Simulation summary

the Si–Ge bond-breaking reaction with two HF in aqueous etching of SiGe, modeled by the SiH2(GeH3)-GeH3 cluster (direct mechanism with no adduct intermediate, 3 additional explicit waters, preformed etchant complex at 1 mol/L) was studied in ωB97M-V/SMD//B3LYP-D4 (remark: this method missed its lab check; ωB97M-V's barriers for Ge and SiGe are far above those from measured etch rates), where its gas-phase electronic energy term in the Gibbs free energy barrier ΔG‡ at 25 °C equals 98.9 kJ/mol, its continuum solvation component of the Gibbs free energy barrier at 25 °C equals -40.8 kJ/mol, its zero-point correction to the Gibbs free energy barrier at 25 °C equals -2.3 kJ/mol, its thermal enthalpy correction to ΔG‡ (excluding ZPE) at 25 °C equals 2.2 kJ/mol and its entropy correction (-TΔS) to the Gibbs activation energy at 25 °C equals 48.5 kJ/mol.
rupture of the silicon–oxygen bond of the low-k organosilicate model compound Si(CH3)(OH)2-OSi(OH)3 by the HF2⁻ anion in an aqueous medium (3 additional explicit water molecules, 1 M etchant, associative mechanism) was studied in ωB97M-V/SMD//B3LYP-D4 (remark: this method missed its lab check), where its gas-phase electronic energy term in the Gibbs free energy barrier ΔG‡ at 25 °C equals -111.2 kJ/mol, its continuum solvation component of the Gibbs free energy barrier at 25 °C equals 79.9 kJ/mol, its zero-point correction to the Gibbs free energy barrier at 25 °C equals 15.4 kJ/mol, its thermal enthalpy correction to ΔG‡ (excluding ZPE) at 25 °C equals -5.9 kJ/mol and its entropy correction (-TΔS) to the Gibbs activation energy at 25 °C equals 66.8 kJ/mol.
Within ωB97M-V/SMD//B3LYP-D4, Si–H oxidation in Si(GeH3)(SiH3)(OH)–H (SiGe cluster model) by H2O2(aq) (3 additional explicit water molecules, 1 M etchant, stepwise oxidation) (remark: this method missed its lab check) is found to have a gas-phase electronic energy term in the Gibbs free energy barrier ΔG‡ at 25 °C of 18.8 kJ/mol, a continuum solvation component of the Gibbs free energy barrier at 25 °C of 49.0 kJ/mol, a zero-point correction to the Gibbs free energy barrier at 25 °C of 1.0 kJ/mol, a thermal enthalpy correction to ΔG‡ (excluding ZPE) at 25 °C of -4.3 kJ/mol and an entropy correction (-TΔS) to the Gibbs activation energy at 25 °C of 62.2 kJ/mol.
Ga–O bond cleavage in GaF2(H2O)-OGa(OH)2(H2O) (a cluster model of Ga2O3) by HF in aqueous solution (with 3 extra explicit water molecules and 1 M etchant, route where the new group first attaches to the metal) was studied in ωB97M-V/SMD//B3LYP-D4 (remark: this method missed its lab check; the metal has fewer neighbors than in many solids, so may react far more easily than its film; the metal may hold too few waters; ωB97M-V's barriers on metals are below measured ones; forms with a further bridge, which can be much lower, were left out), where its gas-phase electronic energy term in the Gibbs free energy barrier ΔG‡ at 25 °C equals 13.7 kJ/mol, its continuum solvation component of the Gibbs free energy barrier at 25 °C equals 8.0 kJ/mol, its zero-point correction to the Gibbs free energy barrier at 25 °C equals -2.2 kJ/mol, its thermal enthalpy correction to ΔG‡ (excluding ZPE) at 25 °C equals -1.5 kJ/mol and its entropy correction (-TΔS) to the Gibbs activation energy at 25 °C equals 2.6 kJ/mol.
P–O scission by OH⁻(aq) in PO(OH)2-OSi(OH)3 (PSG cluster model) (1 M etchant, +3 explicit H2O, direct reaction, no adduct formed) was studied in ωB97M-V/SMD//B3LYP-D4 (remark: this method missed its lab check), where its gas-phase electronic energy term in the Gibbs free energy barrier ΔG‡ at 25 °C equals 117.7 kJ/mol, its continuum solvation component of the Gibbs free energy barrier at 25 °C equals 18.9 kJ/mol, its zero-point correction to the Gibbs free energy barrier at 25 °C equals -7.1 kJ/mol, its thermal enthalpy correction to ΔG‡ (excluding ZPE) at 25 °C equals 3.3 kJ/mol and its entropy correction (-TΔS) to the Gibbs activation energy at 25 °C equals -6.9 kJ/mol.
Within ωB97M-V/SMD//B3LYP-D4, the aqueous oxidation of the Si-Si bond of Si(OH)-Si across the dimer of a nine-atom cage cut from Si(100) and capped with H (a cluster model of silicon) by H2O2 (3 additional explicit water molecules, 1 M etchant, stepwise oxidation) (remark: this method missed its lab check) is found to have a gas-phase electronic energy term in the Gibbs free energy barrier ΔG‡ at 25 °C of 1.3 kJ/mol, a continuum solvation component of the Gibbs free energy barrier at 25 °C of 36.6 kJ/mol, a zero-point correction to the Gibbs free energy barrier at 25 °C of -2.7 kJ/mol, a thermal enthalpy correction to ΔG‡ (excluding ZPE) at 25 °C of -2.5 kJ/mol and an entropy correction (-TΔS) to the Gibbs activation energy at 25 °C of 59.5 kJ/mol.
the wet-etch step in which aqueous F⁻ breaks the Ge-H bond of the germanium model cluster Ge(GeH3)F2-H (3 additional explicit water molecules, 1 M etchant, associative mechanism) was studied in ωB97M-V/SMD//B3LYP-D4 (remark: this method missed its lab check; ωB97M-V's barriers for Ge and SiGe are far above those from measured etch rates), where its gas-phase electronic energy term in the Gibbs free energy barrier ΔG‡ at 25 °C equals 71.6 kJ/mol, its continuum solvation component of the Gibbs free energy barrier at 25 °C equals 7.0 kJ/mol, its zero-point correction to the Gibbs free energy barrier at 25 °C equals -0.7 kJ/mol, its thermal enthalpy correction to ΔG‡ (excluding ZPE) at 25 °C equals -6.2 kJ/mol and its entropy correction (-TΔS) to the Gibbs activation energy at 25 °C equals 70.8 kJ/mol.
the aqueous cleavage of the Ge-Si bond of GeH2(OH)-SiH3 (a cluster model of SiGe) by F⁻ (3 further explicit waters, etchant at 1 mol/L, associative path) was studied in ωB97M-V/SMD//B3LYP-D4 (remark: this method missed its lab check; ωB97M-V's barriers for Ge and SiGe are far above those from measured etch rates), where its gas-phase electronic energy term in the Gibbs free energy barrier ΔG‡ at 25 °C equals -13.8 kJ/mol, its continuum solvation component of the Gibbs free energy barrier at 25 °C equals 93.2 kJ/mol, its zero-point correction to the Gibbs free energy barrier at 25 °C equals -1.2 kJ/mol, its thermal enthalpy correction to ΔG‡ (excluding ZPE) at 25 °C equals -3.9 kJ/mol and its entropy correction (-TΔS) to the Gibbs activation energy at 25 °C equals 62.1 kJ/mol.